Simulation summary

## OH-terminated amorphous SiO₂ (4.1 OH nm⁻²), SnCl4 adsorbed, cell footprint 1.45 nm², gas pressure set to 10 Pa
transition-state theory on rev-vdW-DF2//r2SCAN+rVV10 results
remark: not checked against measurements; one patch of a glass that a learned potential made; the slab has a lower form
common logarithm of the fraction of sites occupied by the intact molecule at equilibrium at 250 °C, disregarding reactions: -7.3